First-principles data

Within r2SCAN+rVV10, Al-doped m-Hf0.25Zr0.75O2 (P21/c), 12.5 cat% Al, with 3.12% compensating O vacancies (no applied stress, one SQS realization with cell contents Zr21Hf7Al4O62) is found to have a monoclinic angle of 98.6 ° and an average volume per cation of 33.68 Å^3.